Calculated properties

## cubic Po4S5O3 (P-43m, cubic)
LDA results
remark: doubtful: it includes the strain energy of another functional's geometry
formation enthalpy: -0.20 eV per atom

## monoclinic PbSn3ZnNi2 (Cm, monoclinic)
PBEsol results
formation enthalpy: -0.13 eV per atom

## AgSb3 (R-3m)
rMS-RPBEl results
remark: doubtful: it includes the strain energy of another functional's geometry
formation enthalpy: 0.06 eV per atom

## triclinic Nb2Li6O7 (P-1, triclinic)
HSE06 results
remark: doubtful: it includes the strain energy of another functional's geometry
formation enthalpy: -2.38 eV per atom

## Ga8SeS7 (Cm)
BLYP+D3(BJ) results
remark: doubtful: it includes the strain energy of another functional's geometry
formation enthalpy: -0.79 eV per atom

## HgGaTeI (P3m1)
optB88-vdW results
remark: doubtful: it includes the strain energy of another functional's geometry
formation enthalpy: -0.50 eV per atom

## orthorhombic Cd2Re3Mn3Ge4 (Cmmm, orthorhombic)
MACE-MPA-0 (machine-learned potential) results
formation enthalpy: 0.21 eV per atom

## V5Cr4Zn (P4/mmm)
r2SCAN results
formation enthalpy: 0.05 eV per atom

## monoclinic NiY2Si2 (C2/m, monoclinic)
PET-OMat-S (machine-learned potential) results
formation enthalpy: -0.84 eV per atom

## trigonal Zn2CdS3 (P31m, trigonal)
PET-OMAD-S (machine-learned potential) results
formation enthalpy: -0.75 eV per atom

## tetragonal Cs2SCl4Br2 (I4/mmm, tetragonal)
PET-OMat-S (machine-learned potential) results
formation enthalpy: -1.14 eV per atom

## tetragonal AlAg4La5 (P4/mmm, tetragonal)
GAM results
remark: doubtful: it includes the strain energy of another functional's geometry
formation enthalpy: -0.11 eV per atom

## rhombohedral MoTi4C5 (R-3m, rhombohedral)
SevenNet-0 (machine-learned potential) results
formation enthalpy: -0.78 eV per atom

## orthorhombic YbBr2 (ytterbium dibromide) (Pbcn, orthorhombic)
TM results
remark: doubtful: it includes the strain energy of another functional's geometry
formation enthalpy: -2.31 eV per atom

## monoclinic TiHf2Te6 (C2/m, monoclinic)
LDA results
remark: doubtful: it includes the strain energy of another functional's geometry
formation enthalpy: -0.73 eV per atom

## rhombohedral Fe3CrTa2 (R-3m, rhombohedral)
r2SCAN results
remark: doubtful
formation enthalpy: 0.00 eV per atom